LDA predicts that V3Al (Pm-3n) has a DOS within ~0.2 eV of E$_{F}$ of 1.824 states/eV per atom, a spin polarization around the Fermi energy of 1.41 % and a largest atomic spin magnetic moment of 0.233 μB. HSE06 gives Na1 O5 P1 Zr1 (#15) (remark: doubtful: it includes the strain energy of another functional's geometry) an E$_{form}$ of -2.89 eV/atom. HSE06 gives P2 Pt1 Sr1 (#10) an E$_{form}$ of -1.04 eV/atom. LDA predicts that Pb1 S2 Zn1 (#166) has an elastic stiffness c44 of 37.56 GPa, a Poisson's ratio ν$_{H}$ in the Hill approximation of 0.344, a polycrystalline longitudinal elastic wave velocity v$_{l}$ of 4.133 km/s, a polycrystalline shear wave velocity of 2.016 km/s and a Debye characteristic temperature from elastic data of 249.7 K. LAK gives Cu1 Pd1 Sc1 Zn1 (#216) an E$_{form}$ of -0.45 eV/atom. PBEsol gives As1 B6 P2 Sb3 (#156) a bulk modulus B of 125 GPa. rMS-RPBEl gives Au2 Pt1 (#139) (remark: doubtful: it includes the strain energy of another functional's geometry) an E$_{form}$ of 0.05 eV/atom. LDA predicts that Co2 Sb2 Zr1 (#139) has a DOS within ~0.2 eV of E$_{F}$ of 0.558 states/eV per atom, a spin polarization around the Fermi energy of -21.11 % and a largest atomic spin magnetic moment of 0.600 μB. LDA gives C54 RuAl$_{2}$ an E$_{form}$ of -0.69 eV/atom. rVV10 predicts that Co5 Fe4 (#139) has a net magnetic moment μ of 1.93 Bohr magnetons per atom. r2SCAN predicts that Pt4AuCuSn2 (Amm2) has a DOS within ~0.2 eV of E$_{F}$ of 0.337 states/eV per atom. LDA gives HgZnSe2 (P-4m2) (at 3 GPa) an atomic volume of 23.5 A^3/atom. rSCAN gives Cu1 Mo2 Rh1 (#47) a DOS within ~0.2 eV of E$_{F}$ of 0.635 states/eV per atom and a mean carrier speed at the Fermi energy of 4.763 10⁵ m/s. r2SCAN predicts that Pb1 S1 Se2 Te1 Zn3 (#8) (remark: without LO-TO splitting) has a top zone-centre optical mode of 274 1/cm. PBEsol predicts that Bi1 Hf1 Ti2 (#123) (using the Ti$_{2}$TaBi cell parameters) has a DOS within ~0.2 eV of E$_{F}$ of 1.104 states/eV per atom and a mean carrier speed at the Fermi energy of 2.343 10⁵ m/s. PBEsol gives K4 Pb2 S2 Se1 Te1 (#6) a polycrystalline longitudinal elastic wave velocity v$_{l}$ of 2.480 km/s, a polycrystalline shear wave velocity of 1.344 km/s and a Debye characteristic temperature from elastic data of 134.2 K. r2SCAN gives K2PtP2 (Cmcm) a softest optical mode frequency at q = 0 (negative if unstable) of 28.82 1/cm. PBEsol predicts that Rb2AcYS4 (P2/m) (remark: without LO-TO splitting) has a top zone-centre optical mode of 261 1/cm. r2SCAN predicts that Mo1 Pt2 Zr3 (#123) has a ρ$_{0}$ × λ (∥ c) of 14.84 10⁻¹⁶ Ω m². PET-OMAD-S (machine-learned potential) gives As4 Ga4 In1 P1 (#8) an E$_{form}$ of -0.29 eV/atom. LDA predicts that B2 Ga1 In1 N4 (#38) (under uniaxial strain of +3.6% in the [010] direction) has a ΔE vs. the undeformed cell of 11.35 meV/atom and a uniaxial normal stress (compression negative) of 11.19 GPa. HSE06 gives TaIr3 (P63/mmc) (remark: without LO-TO splitting) a top zone-centre optical mode of 217 1/cm. PBEsol gives Br2 Cl1 K3 (#164) (P = 0.5 GPa) a softest optical mode frequency at q = 0 (negative if unstable) of 60.18 1/cm, a mean clamped-ion dielectric constant of 2.581, a mean long-wavelength refractive index of 1.607 and a refractive index difference n$_{e}$ − n$_{o}$ of -0.003. r2SCAN predicts that Al3 C2 N1 Ti6 (#8) (-2.4% isotropic strain within the (010) plane) has an atomic volume of 13.1 A^3/atom.